r2SCAN+rVV10 run on As2GeTe4 (#166), (10-110) surface, Te termination above As finished: E_surf = 0.32 J/m2
r²SCAN run on BaN2O2Si2 (#60), (110) surface, SiN termination above O finished: E_surf = 1.33 J/m2
r²SCAN run on La3Ga4Al2 (C2/m), (100) surface, ending in half a plane of La over Ga finished: E_surf = 1.22 J/m2
r²SCAN run on CsB9H14 (P-1), (100) surface, ending in H (out of BH) over 2 H (out of B2H5), half a plane of H, half a plane of H, B2H3 (out of B2H5), B, B (out of BH) and BH finished: E_surf = 0.06 J/m2